* Ti8AgPdZn2 (I4/mmm), uniaxially strained by +1% along [001], zero transverse strain: HISS calculated band gap 0.00 eV